Simulation summary

* Mg2PbSe2Te (space group Cmc2_1, #36): DFT-r2SCAN lattice parameter along the a axis 14.38 Å, unit-cell parameter b 7.754 Å, unit-cell edge length c 6.828 Å, density 4.722 g cm⁻³, average nearest-neighbour interatomic distance 2.675 Å, mean interatomic distance between lead and its 5 nearest neighbouring atoms 3.205 Å
* TiMo2Se6 (space group P3m1, #156), neutral V_Mo (site 1 of 2), 36-atom cell, from the pure elements: rVV10 formation energy 4.55 eV
* NiAs-type AlP (space group P63/mmc): DFT-r2SCAN mean atomic volume 15.9 Å^3/atom
* FeRh4Si2 (space group R-3m, #166), (10-11) facet, 6.9 Å film: rMS-RPBEl (remark: doubtful: it includes the strain energy of another functional's geometry) γ_surf 2.13 J/m²
* YSc3O6 (space group Pmn2_1, #31): LAK (remark: doubtful: it includes the strain energy of another functional's geometry) formation energy referenced to the Pnma phases of Sc2O3 and Y2O3 56.48 meV/atom
* Zn2SnGeP4 (space group I-4, #82), In_Zn (site 2 of 2), 1 in 10: DFT-HSE06 computed largest gap near E_F 1.765 eV, computed energy of the lowest unoccupied state relative to the highest occupied state 0.000 eV
* Ca2NiC2 (space group P-3m1, #164), (010) facet, 4.4 Å film: DFT-PBEsol γ_surf 0.67 J/m²
* Mn4Ir7Ge6 (space group Im-3m, #229): DFT-r2SCAN (remark: not the ground state) lattice parameter along the a axis 8.037 Å
* Fe2Al (space group I4_1/amd, #141): DFT-HSE06 (remark: doubtful: it includes the strain energy of another functional's geometry) formation energy per atom -0.16 eV atom⁻¹
* Ir4Bi3AsS4 (space group R3): DFT-r2SCAN hole conductivity effective mass (directional harmonic mean) 0.437 m₀, modulus of rigidity (Hill average) 85.39 GPa, aggregate Young's modulus Y (VRH) 213.6 GPa, formation energy referenced to the P213 phases of IrBiS and IrAsS 45.08 meV/atom, Poisson's ratio ν_H in the Hill approximation 0.251, speed of sound (longitudinal, polycrystalline) 4.691 km s⁻¹
* Pt3Cu (space group R-3m, #166), (11-20) facet, 5.4 Å film: PET-OMat-S (machine-learned potential) γ_surf 1.97 J/m²
* Ca2FeN2 (space group C2/m, #12), (001) facet, 5.6 Å film: DFT-PBEsol (remark: not the ground state) near-Fermi-level density of states (DOS, window half-width ≈ 0.2 eV) 0.536 states/eV per atom, spin polarisation near the Fermi level 60.75 %, maximum atom-resolved spin moment 1.346 Bohr magnetons
* ZrPt3Al2 (space group P6_3/mmc, #194), Zn_Al, 1 in 12: DFT-HSE06 near-Fermi-level density of states (DOS, window half-width ≈ 0.4 eV) 0.308 states/eV per atom
* GeSi8C3 (space group Pmm2, #25), neutral V_Si (site 2 of 5), 48-atom cell: DFT (LDA) near-Fermi-level density of states (DOS, window half-width ≈ 0.4 eV) 0.176 states/eV per atom
* HfO2 (space group Pbcn, #60): r2SCAN+D3(BJ) formation energy per atom -3.80 eV atom⁻¹ [experiment: HfO2 (phase not stated): formation enthalpy = -271 kcal/mol (298 K)]
* Ta2NbAsP2, (010) film, about 15 Å thick ({10-10} on the underlying hexagonal axes): BEEF-vdW electron work function 4.41 eV
* BaNi3 (space group R-3m, #166), (11-20) facet, 6.1 Å film: HISS near-Fermi-level density of states (DOS, window half-width ≈ 0.2 eV) 0.231 states/eV per atom, spin polarisation near the Fermi level 43.49 %, maximum atom-resolved spin moment 0.982 Bohr magnetons
* Ca2CuFeO3Se (space group P4/nmm, #129): DFT-r2SCAN mean atomic volume 14.2 Å^3/atom
* Hf3Te (space group I-4, #82), (100) facet, 11.1 Å film: DFT-r2SCAN average nearest-neighbour interatomic distance 2.864 Å, geometric slab thickness excluding atomic radii 11.73 Å, shortest nearest-neighbor distance 2.795 Å
* Pb3Sn2Se4Te (space group R3m, #160), (11-20) facet, 4.3 Å film: DFT-HSE06 VBM depth below vacuum 5.04 eV
* Sc2InGa2N5 (space group C2/m, #12), (100) facet, 10.4 Å film: DFT (LDA) VBM depth below vacuum 5.14 eV
* Nb5V3C3N5 (space group P3m1, #156): DFT-r2SCAN lattice parameter along the a axis 2.922 Å, unit-cell edge length c 22.22 Å
* HgIn2PbCl4 (space group C2/m, #12), (010) facet, 8.7 Å film: DFT-HSE06 average nearest-neighbour interatomic distance 2.825 Å, geometric slab thickness excluding atomic radii 7.459 Å, shortest nearest-neighbor distance 2.646 Å
* HfNb2Ge, (001) film, about 8 Å thick (on the ordered crystal's own axes), with V for the outermost Nb: DFT-PBEsol average nearest-neighbour interatomic distance 2.612 Å, height difference Δz between the highest and lowest atoms 6.193 Å, shortest interatomic distance between a substituted site and the remainder of the film 2.514 Å